DFT results

Compound, Symmetry, System, Theory, Surface energy σ [J m-2]
AgSe(110) surface, F-43m, film 12.4 angstroms in thickness, PET-MAD-S 1.6 (machine-learned potential), 0.33